| Crystal | Case | Method | Remark | Result |
|---|---|---|---|---|
| dissociation of adsorbed CH₃CH₂OH into adsorbed CH₂CH₂OH and H on CH₃-precovered Ru(0001) (5.9 CH₃ per nm²) | supercell area of 1.02 nm² | rev-vdW-DF2 | this method missed its lab check on clean surfaces' barriers | reaction barrier measured from the adsorbed reactant 0.79 eV; E_a of the reverse step, with the products adsorbed apart as the reference 0.99 eV; transition-state level on the energy profile, with the gas-phase reactant as zero 0.31 eV |
| reaction Al(dmap)Cl* → Al(dmap)* + Cl* on Al/Cu-terminated θ-CuAl2(101) | dmap: 1-dimethylamino-2-propoxide | RPBE//rev-vdW-DF2 | - | reaction barrier measured from the adsorbed reactant 0.60 eV |